DFT results

compound; symmetry; case; method; result
KLaTi2O6; Amm2; +1% uniaxial strain along [100]; PBEsol; "strain-induced change in total energy 0.948 meV atom⁻¹; uniaxial tensile stress (negative in compression) 2.620 GPa"
Ga2S3; R-3c, no. 167; on the lattice of In2S3; PBE; softest optical mode frequency at q = 0 (negative if unstable) -85.42 cm⁻¹